Formula; Symmetry; Case; Theory; Volume [Å³ per atom]
Xe; Im-3m; at 2 GPa; optB86b-vdW; 46.5